| Crystal | System | Theory | Remark | Result |
|---|---|---|---|---|
| interstitial Ag in amorphous As2Se3 | charge state 0, averaged over cells | PBEsol on r2SCAN geometries | not checked against measurements; a learned potential made the glass; charge or spin leaves the guest in some cells; the guest binds to a flaw of the glass in some cells | energy barrier to migrate 10 Å from the most stable site 0.53 eV |
| aqueous cleavage of the Ga-N bond of Ga(OH)2(H2O)-NHGa(OH)2(H2O) (a cluster model of GaN) by oxalic acid | 3 extra explicit H2O, [etchant] = 1 M, incoming ligand coordinates to the metal first | r2SCAN-D4/SMD//B3LYP-D4 | this method missed its lab check; in ωB97M-V/SMD it lies below a neighboring minimum, so is no barrier from that side; the vibrations don't confirm a saddle; includes the metal's uptake of water; the metal may hold too few waters; forms with a further bridge, which can be much lower, were left out | G_rel of the 1st TS (forming Ga–O bond, 25 °C, zero at separated reactants) -16.0 kJ/mol |